Calculated properties

We ran LAK + Boltzmann transport with a constant mean free path on orthorhombic V₃GeC (space group Cmcm, orthorhombic) (r2SCAN-optimized geometry with lattice parameters a < c < b) (remark: not checked against measurements) and found that its [ρ(B) − ρ(0)]/ρ(0) (orbital, B ⊥ J, mean of three axes, Bλ = 100 T nm) is 2.2 %, its [ρ(B) − ρ(0)]/ρ(0) (orbital, B ⊥ J, mean of three axes, Bλ = 1000 T nm) is 48 %, its orbital LMR at B × MFP = 100 T nm (mean of three axes) is 0.80 % and its orbital LMR at B × MFP = 1000 T nm (mean of three axes) is 15 %.
We ran PBEsol + Boltzmann transport with a constant mean free path on hexagonal YNiP (space group P6₃/mmc, hexagonal) (r2SCAN-relaxed structure) (remark: not checked against measurements) and found that its [ρ(B) − ρ(0)]/ρ(0) (orbital, B ⊥ J, mean of three axes, Bλ = 100 T nm) is 0.40 %, its [ρ(B) − ρ(0)]/ρ(0) (orbital, B ⊥ J, mean of three axes, Bλ = 1000 T nm) is 14 %, its orbital LMR at B × MFP = 100 T nm (mean of three axes) is 0.12 % and its orbital LMR at B × MFP = 1000 T nm (mean of three axes) is 4.3 %.
When hexagonal Zr₅Sb₄ (space group P6₃/mcm, hexagonal) (r2SCAN-relaxed structure) is calculated with r2SCAN + Boltzmann transport with a constant mean free path (remark: not checked against measurements), the [ρ(B) − ρ(0)]/ρ(0) (orbital, B ⊥ J, mean of three axes, Bλ = 100 T nm) is 4.1 %, the [ρ(B) − ρ(0)]/ρ(0) (orbital, B ⊥ J, mean of three axes, Bλ = 1000 T nm) is 66 %, the orbital LMR at B × MFP = 100 T nm (mean of three axes) is 2.1 % and the orbital LMR at B × MFP = 1000 T nm (mean of three axes) is 25 %.
When orthorhombic La₃Pt₄Zn₄ (space group Immm, orthorhombic) (r2SCAN-relaxed structure, a < b < c) is calculated with r2SCAN+SOC + Boltzmann transport with a constant mean free path (remark: not checked against measurements), the [ρ(B) − ρ(0)]/ρ(0) (orbital, B ⊥ J, mean of three axes, Bλ = 100 T nm) is 1.8 %, the [ρ(B) − ρ(0)]/ρ(0) (orbital, B ⊥ J, mean of three axes, Bλ = 1000 T nm) is 52 %, the orbital LMR at B × MFP = 100 T nm (mean of three axes) is 0.76 % and the orbital LMR at B × MFP = 1000 T nm (mean of three axes) is 16 %.
When hexagonal CaZnGe (space group P6₃/mmc, hexagonal) (r2SCAN-relaxed structure) is calculated with r2SCAN + Boltzmann transport with a constant mean free path (remark: not checked against measurements), the [ρ(B) − ρ(0)]/ρ(0) (orbital, B ⊥ J, mean of three axes, Bλ = 100 T nm) is 2.5 %, the [ρ(B) − ρ(0)]/ρ(0) (orbital, B ⊥ J, mean of three axes, Bλ = 1000 T nm) is 150 %, the orbital LMR at B × MFP = 100 T nm (mean of three axes) is 0.24 % and the orbital LMR at B × MFP = 1000 T nm (mean of three axes) is 3.9 %.
We ran r2SCAN+SOC + Boltzmann transport with a constant mean free path on AlB2-type zirconium diboride (r2SCAN-relaxed structure) (remark: not checked against measurements) and found that its [ρ(B) − ρ(0)]/ρ(0) (orbital, B ⊥ J, mean of three axes, Bλ = 100 T nm) is 1.9 %, its [ρ(B) − ρ(0)]/ρ(0) (orbital, B ⊥ J, mean of three axes, Bλ = 1000 T nm) is 78 %, its orbital LMR at B × MFP = 100 T nm (mean of three axes) is 1.5 % and its orbital LMR at B × MFP = 1000 T nm (mean of three axes) is 42 %.
We ran LAK + Boltzmann transport with a constant mean free path on tetragonal ZrIn₂ (space group I4₁/amd, tetragonal) (r2SCAN-relaxed structure) (remark: not checked against measurements) and found that its [ρ(B) − ρ(0)]/ρ(0) (orbital, B ⊥ J, mean of three axes, Bλ = 100 T nm) is 2.9 %, its [ρ(B) − ρ(0)]/ρ(0) (orbital, B ⊥ J, mean of three axes, Bλ = 1000 T nm) is 61 %, its orbital LMR at B × MFP = 100 T nm (mean of three axes) is 1.3 % and its orbital LMR at B × MFP = 1000 T nm (mean of three axes) is 28 %.
When hexagonal Zr₅GaSn₃ (space group P6₃/mcm, hexagonal) (r2SCAN-relaxed structure) is calculated with PBEsol + Boltzmann transport with a constant mean free path (remark: not checked against measurements), the [ρ(B) − ρ(0)]/ρ(0) (orbital, B ⊥ J, mean of three axes, Bλ = 100 T nm) is 4.5 %, the [ρ(B) − ρ(0)]/ρ(0) (orbital, B ⊥ J, mean of three axes, Bλ = 1000 T nm) is 89 %, the orbital LMR at B × MFP = 100 T nm (mean of three axes) is 2.0 % and the orbital LMR at B × MFP = 1000 T nm (mean of three axes) is 29 %.
We ran HSE06 + Boltzmann transport with a constant mean free path on CeCo4B4-type YRh₄B₄ (r2SCAN-relaxed structure) (remark: not checked against measurements) and found that its [ρ(B) − ρ(0)]/ρ(0) (orbital, B ⊥ J, mean of three axes, Bλ = 100 T nm) is 1.8 %, its [ρ(B) − ρ(0)]/ρ(0) (orbital, B ⊥ J, mean of three axes, Bλ = 1000 T nm) is 37 %, its orbital LMR at B × MFP = 100 T nm (mean of three axes) is 1.0 % and its orbital LMR at B × MFP = 1000 T nm (mean of three axes) is 18 %.
We ran r2SCAN + Boltzmann transport with a constant mean free path on cubic MgIn₃ (space group Pm-3m, cubic) (r2SCAN-relaxed structure) (remark: not checked against measurements) and found that its [ρ(B) − ρ(0)]/ρ(0) (orbital, B ⊥ J, mean of three axes, Bλ = 100 T nm) is 1.7 %, its [ρ(B) − ρ(0)]/ρ(0) (orbital, B ⊥ J, mean of three axes, Bλ = 1000 T nm) is 42 %, its orbital LMR at B × MFP = 100 T nm (mean of three axes) is 0.77 % and its orbital LMR at B × MFP = 1000 T nm (mean of three axes) is 14 %.
When orthorhombic CaNiIn₂ (space group Cmcm, orthorhombic) (r2SCAN-optimized geometry with lattice parameters a < c < b) is calculated with LAK + Boltzmann transport with a constant mean free path (remark: not checked against measurements), the [ρ(B) − ρ(0)]/ρ(0) (orbital, B ⊥ J, mean of three axes, Bλ = 100 T nm) is 2.2 %, the [ρ(B) − ρ(0)]/ρ(0) (orbital, B ⊥ J, mean of three axes, Bλ = 1000 T nm) is 49 %, the orbital LMR at B × MFP = 100 T nm (mean of three axes) is 0.72 % and the orbital LMR at B × MFP = 1000 T nm (mean of three axes) is 17 %.
We ran r2SCAN + Boltzmann transport with a constant mean free path on orthorhombic Y₂Ni₂Ga (space group Immm, orthorhombic) (r2SCAN-relaxed structure, a < b < c) (remark: not checked against measurements) and found that its [ρ(B) − ρ(0)]/ρ(0) (orbital, B ⊥ J, mean of three axes, Bλ = 100 T nm) is 1.6 %, its [ρ(B) − ρ(0)]/ρ(0) (orbital, B ⊥ J, mean of three axes, Bλ = 1000 T nm) is 35 %, its orbital LMR at B × MFP = 100 T nm (mean of three axes) is 0.94 % and its orbital LMR at B × MFP = 1000 T nm (mean of three axes) is 19 %.
We ran HSE06 + Boltzmann transport with a constant mean free path on orthorhombic TaPtTe₅ (space group Cmcm, orthorhombic) (r2SCAN-relaxed structure, a < b < c) (remark: not checked against measurements; without dispersion, so weakly bound layers or chains may lie too far apart) and found that its [ρ(B) − ρ(0)]/ρ(0) (orbital, B ⊥ J, mean of three axes, Bλ = 100 T nm) is 2.7 %, its [ρ(B) − ρ(0)]/ρ(0) (orbital, B ⊥ J, mean of three axes, Bλ = 1000 T nm) is 65 %, its orbital LMR at B × MFP = 100 T nm (mean of three axes) is 1.4 % and its orbital LMR at B × MFP = 1000 T nm (mean of three axes) is 16 %.
When Zr3Cu4Ge2 (space group P-62m) (r2SCAN structure) is calculated with r2SCAN + Boltzmann transport with a constant mean free path (remark: not checked against measurements), the [ρ(B) − ρ(0)]/ρ(0) (orbital, B ⊥ J, mean of three axes, Bλ = 100 T nm) is 2.2 %, the [ρ(B) − ρ(0)]/ρ(0) (orbital, B ⊥ J, mean of three axes, Bλ = 1000 T nm) is 73 %, the orbital LMR at B × MFP = 100 T nm (mean of three axes) is 0.79 % and the orbital LMR at B × MFP = 1000 T nm (mean of three axes) is 10 %.
When SrPdCd2 (space group Cmcm) (r2SCAN structure, axes a < c < b) is calculated with LAK + Boltzmann transport with a constant mean free path (remark: not checked against measurements), the [ρ(B) − ρ(0)]/ρ(0) (orbital, B ⊥ J, mean of three axes, Bλ = 100 T nm) is 2.8 %, the [ρ(B) − ρ(0)]/ρ(0) (orbital, B ⊥ J, mean of three axes, Bλ = 1000 T nm) is 64 %, the orbital LMR at B × MFP = 100 T nm (mean of three axes) is 1.1 % and the orbital LMR at B × MFP = 1000 T nm (mean of three axes) is 20 %.
When cubic Ir₃Ge₇ (space group Im-3m, cubic) (r2SCAN-relaxed structure) is calculated with r2SCAN + Boltzmann transport with a constant mean free path (remark: not checked against measurements), the [ρ(B) − ρ(0)]/ρ(0) (orbital, B ⊥ J, mean of three axes, Bλ = 100 T nm) is 4.2 %, the [ρ(B) − ρ(0)]/ρ(0) (orbital, B ⊥ J, mean of three axes, Bλ = 1000 T nm) is 190 %, the orbital LMR at B × MFP = 100 T nm (mean of three axes) is 0.82 % and the orbital LMR at B × MFP = 1000 T nm (mean of three axes) is 4.1 %.
We ran PBEsol + Boltzmann transport with a constant mean free path on orthorhombic CuBi (space group Pmma, orthorhombic) (r2SCAN-relaxed structure, b < a < c) (remark: not checked against measurements; without dispersion, so weakly bound layers or chains may lie too far apart) and found that its [ρ(B) − ρ(0)]/ρ(0) (orbital, B ⊥ J, mean of three axes, Bλ = 100 T nm) is 3.9 %, its [ρ(B) − ρ(0)]/ρ(0) (orbital, B ⊥ J, mean of three axes, Bλ = 1000 T nm) is 73 %, its orbital LMR at B × MFP = 100 T nm (mean of three axes) is 1.6 % and its orbital LMR at B × MFP = 1000 T nm (mean of three axes) is 21 %.
When tetragonal YNi₂Si₂ (space group I4/mmm, tetragonal) (r2SCAN-relaxed structure) is calculated with r2SCAN + Boltzmann transport with a constant mean free path (remark: not checked against measurements), the [ρ(B) − ρ(0)]/ρ(0) (orbital, B ⊥ J, mean of three axes, Bλ = 100 T nm) is 0.84 %, the [ρ(B) − ρ(0)]/ρ(0) (orbital, B ⊥ J, mean of three axes, Bλ = 1000 T nm) is 22 %, the orbital LMR at B × MFP = 100 T nm (mean of three axes) is 0.41 % and the orbital LMR at B × MFP = 1000 T nm (mean of three axes) is 9.9 %.
We ran r2SCAN + Boltzmann transport with a constant mean free path on Li2PdGa (space group F-43m) (r2SCAN structure) (remark: not checked against measurements) and found that its [ρ(B) − ρ(0)]/ρ(0) (orbital, B ⊥ J, mean of three axes, Bλ = 100 T nm) is 0.38 %, its [ρ(B) − ρ(0)]/ρ(0) (orbital, B ⊥ J, mean of three axes, Bλ = 1000 T nm) is 17 %, its orbital LMR at B × MFP = 100 T nm (mean of three axes) is 0.17 % and its orbital LMR at B × MFP = 1000 T nm (mean of three axes) is 6.2 %.
When rhombohedral MgIr₃Si₇ (space group R-3c, rhombohedral) (r2SCAN-relaxed structure) is calculated with PBEsol + Boltzmann transport with a constant mean free path (remark: not checked against measurements), the [ρ(B) − ρ(0)]/ρ(0) (orbital, B ⊥ J, mean of three axes, Bλ = 100 T nm) is 1.7 %, the [ρ(B) − ρ(0)]/ρ(0) (orbital, B ⊥ J, mean of three axes, Bλ = 1000 T nm) is 28 %, the orbital LMR at B × MFP = 100 T nm (mean of three axes) is 0.89 % and the orbital LMR at B × MFP = 1000 T nm (mean of three axes) is 13 %.
When orthorhombic CaGe (space group Cmcm, orthorhombic) (r2SCAN-optimized geometry with lattice parameters c < a < b) is calculated with r2SCAN + Boltzmann transport with a constant mean free path (remark: not checked against measurements), the [ρ(B) − ρ(0)]/ρ(0) (orbital, B ⊥ J, mean of three axes, Bλ = 100 T nm) is 0.60 %, the [ρ(B) − ρ(0)]/ρ(0) (orbital, B ⊥ J, mean of three axes, Bλ = 1000 T nm) is 31 %, the orbital LMR at B × MFP = 100 T nm (mean of three axes) is 0.20 % and the orbital LMR at B × MFP = 1000 T nm (mean of three axes) is 5.9 %.
We ran HSE06 + Boltzmann transport with a constant mean free path on hexagonal La₇Ni₃ (space group P6₃mc, hexagonal) (r2SCAN-relaxed structure) (remark: not checked against measurements) and found that its [ρ(B) − ρ(0)]/ρ(0) (orbital, B ⊥ J, mean of three axes, Bλ = 100 T nm) is 5.3 %, its [ρ(B) − ρ(0)]/ρ(0) (orbital, B ⊥ J, mean of three axes, Bλ = 1000 T nm) is 110 %, its orbital LMR at B × MFP = 100 T nm (mean of three axes) is 2.5 % and its orbital LMR at B × MFP = 1000 T nm (mean of three axes) is 34 %.
We ran HSE06 + Boltzmann transport with a constant mean free path on tetragonal SrPdGe₃ (space group I4mm, tetragonal) (r2SCAN-relaxed structure) (remark: not checked against measurements) and found that its [ρ(B) − ρ(0)]/ρ(0) (orbital, B ⊥ J, mean of three axes, Bλ = 100 T nm) is 1.6 %, its [ρ(B) − ρ(0)]/ρ(0) (orbital, B ⊥ J, mean of three axes, Bλ = 1000 T nm) is 45 %, its orbital LMR at B × MFP = 100 T nm (mean of three axes) is 0.70 % and its orbital LMR at B × MFP = 1000 T nm (mean of three axes) is 14 %.
When tetragonal Ti₂Cd (space group I4/mmm, tetragonal) (r2SCAN-relaxed structure) is calculated with PBEsol + Boltzmann transport with a constant mean free path (remark: not checked against measurements), the [ρ(B) − ρ(0)]/ρ(0) (orbital, B ⊥ J, mean of three axes, Bλ = 100 T nm) is 1.4 %, the [ρ(B) − ρ(0)]/ρ(0) (orbital, B ⊥ J, mean of three axes, Bλ = 1000 T nm) is 52 %, the orbital LMR at B × MFP = 100 T nm (mean of three axes) is 0.55 % and the orbital LMR at B × MFP = 1000 T nm (mean of three axes) is 17 %.
When eta-TiNi₃ (r2SCAN-relaxed structure) is calculated with r2SCAN + Boltzmann transport with a constant mean free path (remark: not checked against measurements), the [ρ(B) − ρ(0)]/ρ(0) (orbital, B ⊥ J, mean of three axes, Bλ = 100 T nm) is 0.82 %, the [ρ(B) − ρ(0)]/ρ(0) (orbital, B ⊥ J, mean of three axes, Bλ = 1000 T nm) is 44 %, the orbital LMR at B × MFP = 100 T nm (mean of three axes) is 0.12 % and the orbital LMR at B × MFP = 1000 T nm (mean of three axes) is 3.0 %.
We ran HSE06 + Boltzmann transport with a constant mean free path on cubic HgTl (space group Pm-3m, cubic) (r2SCAN-relaxed structure) (remark: not checked against measurements) and found that its [ρ(B) − ρ(0)]/ρ(0) (orbital, B ⊥ J, mean of three axes, Bλ = 100 T nm) is 0.42 %, its [ρ(B) − ρ(0)]/ρ(0) (orbital, B ⊥ J, mean of three axes, Bλ = 1000 T nm) is 15 %, its orbital LMR at B × MFP = 100 T nm (mean of three axes) is 0.17 % and its orbital LMR at B × MFP = 1000 T nm (mean of three axes) is 4.9 %.
We ran r2SCAN + Boltzmann transport with a constant mean free path on orthorhombic Pt₃Si (r2SCAN-optimized geometry with lattice parameters c < a < b) (remark: not checked against measurements) and found that its [ρ(B) − ρ(0)]/ρ(0) (orbital, B ⊥ J, mean of three axes, Bλ = 100 T nm) is 4.4 %, its [ρ(B) − ρ(0)]/ρ(0) (orbital, B ⊥ J, mean of three axes, Bλ = 1000 T nm) is 100 %, its orbital LMR at B × MFP = 100 T nm (mean of three axes) is 2.9 % and its orbital LMR at B × MFP = 1000 T nm (mean of three axes) is 41 %.
We ran PBEsol + Boltzmann transport with a constant mean free path on delafossite CoPdO2 (space group R-3m) (r2SCAN structure) (remark: not checked against measurements) and found that its [ρ(B) − ρ(0)]/ρ(0) (orbital, B ⊥ J, mean of three axes, Bλ = 100 T nm) is 0.36 %, its [ρ(B) − ρ(0)]/ρ(0) (orbital, B ⊥ J, mean of three axes, Bλ = 1000 T nm) is 21 %, its orbital LMR at B × MFP = 100 T nm (mean of three axes) is 0.091 % and its orbital LMR at B × MFP = 1000 T nm (mean of three axes) is 6.6 %.
When AuCu3-type YTl₃ (r2SCAN-relaxed structure) is calculated with r2SCAN + Boltzmann transport with a constant mean free path (remark: not checked against measurements), the [ρ(B) − ρ(0)]/ρ(0) (orbital, B ⊥ J, mean of three axes, Bλ = 100 T nm) is 3.5 %, the [ρ(B) − ρ(0)]/ρ(0) (orbital, B ⊥ J, mean of three axes, Bλ = 1000 T nm) is 55 %, the orbital LMR at B × MFP = 100 T nm (mean of three axes) is 1.9 % and the orbital LMR at B × MFP = 1000 T nm (mean of three axes) is 29 %.
We ran r2SCAN+SOC + Boltzmann transport with a constant mean free path on monoclinic osmium disilicide (OsSi₂) (space group C2/m, monoclinic) (crystal structure from r²SCAN, cell edges b, c, a in order of increasing length) (remark: not checked against measurements; it has a gap, or nearly one, in some functional, so may be no metal) and found that its [ρ(B) − ρ(0)]/ρ(0) (orbital, B ⊥ J, mean of three axes, Bλ = 100 T nm) is 2.0 %, its [ρ(B) − ρ(0)]/ρ(0) (orbital, B ⊥ J, mean of three axes, Bλ = 1000 T nm) is 110 %, its orbital LMR at B × MFP = 100 T nm (mean of three axes) is 0.63 % and its orbital LMR at B × MFP = 1000 T nm (mean of three axes) is 12 %.
When MoAl4 (space group Cm) (r2SCAN structure, axes c < a < b) is calculated with HSE06 + Boltzmann transport with a constant mean free path (remark: not checked against measurements), the [ρ(B) − ρ(0)]/ρ(0) (orbital, B ⊥ J, mean of three axes, Bλ = 100 T nm) is 0.99 %, the [ρ(B) − ρ(0)]/ρ(0) (orbital, B ⊥ J, mean of three axes, Bλ = 1000 T nm) is 37 %, the orbital LMR at B × MFP = 100 T nm (mean of three axes) is 0.33 % and the orbital LMR at B × MFP = 1000 T nm (mean of three axes) is 11 %.
When tetragonal BaAl₂Si₂ (space group I4/mmm, tetragonal) (r2SCAN-relaxed structure) is calculated with LAK + Boltzmann transport with a constant mean free path (remark: not checked against measurements), the [ρ(B) − ρ(0)]/ρ(0) (orbital, B ⊥ J, mean of three axes, Bλ = 100 T nm) is 1.4 %, the [ρ(B) − ρ(0)]/ρ(0) (orbital, B ⊥ J, mean of three axes, Bλ = 1000 T nm) is 57 %, the orbital LMR at B × MFP = 100 T nm (mean of three axes) is 0.22 % and the orbital LMR at B × MFP = 1000 T nm (mean of three axes) is 5.2 %.